Computed values

[r2SCAN+rVV10] a-SiO2 surface at a coverage of 4.1 OH/nm², band of the antisymmetric C-H stretch of CH3 bonded to N (the lower in wavenumber of 2 such; one mode per cell) at the reacting site after the step O-H* + SiMe3(NMe2) → O-SiMe2(NMe2)* + CH4, in-plane cell area of 1.5 nm² (remark: one small patch, and a learned potential made the glass; noisy force constants; the product may have lower forms): Cartesian IFC between the bonded atoms in the bond direction = 29.2 eV/Å²
[r2SCAN+rVV10] AlN(10-10) with NH2 and H coadsorbed one per site on all first-layer Al and N atoms respectively, band of the antisymmetric N-H stretch of weakly hydrogen-bonded NH2 bonded to Al (one mode per cell) at the reacting site after the step N-H* + Hf(NMe2)4 → N-Hf(NMe2)3* + HNMe2, in-plane cell area of 0.9 nm² (remark: noisy force constants; the product may have lower forms): Cartesian IFC between the bonded atoms in the bond direction = 41.2 eV/Å²